formula  case  functional  remark  QCC C_Q for Zn-67 [MHz]
amorphous InGaZnO4 (cooled at 270 K/ps)  Zn atom (bonded to 4 O at 1.89 to 2.06 Å), defect-free, quenched sample 8  r2SCAN with semicore states  such values missed their lab check; a learned potential made the glass  -24.2